Calculated properties

Formula & Symmetry & Case & Method & Remark & Result \\
\hline
tetragonal Cs2ReFBr5 (1 0 0) surface & #107 & t_film = 11.2 Å & HISS & not the ground state & largest local magnetic moment (spin contribution) 1.722 Bohr magnetons \\
tetragonal FePtNi2 & #119 & Mo-for-Fe substitution (MoFe), dopant: Mo, 12.5% & PBEsol & - & cell parameter a 3.635 Å; lattice constant c 7.272 Å; ⟨d⟩ from the doped site to its 12 NNs 2.582 Å; atomic volume change ΔΩ/Ω0 0.800 % \\
tetragonal SrMg2AuGa & #107 & - & r2SCAN & - & cell parameter a 4.498 Å; lattice constant c 11.81 Å \\
La2Fe2Al2C & C2/m & Lu substituting for La, 1 in 8 & HSE06 & - & substitution energy E_sub 0.02 eV \\
monoclinic Ca6Al2O & #12 & N-for-O substitution (NO), on 1 of 4 sublattice sites & HSE06 & - & substitution energy E_sub 3.45 eV \\
MgCdZn4S6 & P3m1 & neutral H interstitial, 36-atom cell, from the pure elements & MACE-MPA-0 (machine-learned potential) & - & formation energy 1.02 eV \\
orthorhombic Co2AuSn & #47 & +1% (100) epitaxial strain, {110} in tetragonal indexing & PBEsol & - & cell parameter a 3.556 Å; cell length b 3.956 Å; lattice constant c 4.033 Å \\
tetragonal Mg4AgCu (1 0 0) surface & #97 & t_film = 16.2 Å & r2SCAN+rVV10 & - & vacuum work function 3.60 eV \\
EuFCl & P4/nmm & (100) surface, 6.0 Å film & r2SCAN & - & CBM depth below vacuum 1.41 eV \\
monoclinic MnZnF4 (0 1 0) surface & #14 & t_film = 4.8 Å & HSE06 & not the ground state & largest local magnetic moment (spin contribution) 4.632 Bohr magnetons \\
tetragonal Fr3LuF6 & #87 & neutral interstitial Lu (Lu(i)), 30-atom host supercell & N12 & doubtful: the moment doesn't fit the electron count, so bands are partly filled on this k-mesh & total spin magnetic moment of the cell 0.556 Bohr magnetons; largest local magnetic moment (spin contribution) 0.033 Bohr magnetons \\
Ca3CuRhO6 & C2/c & neutral Li interstitial, 44-atom cell, from the pure elements & PBEsol & - & formation energy -1.27 eV \\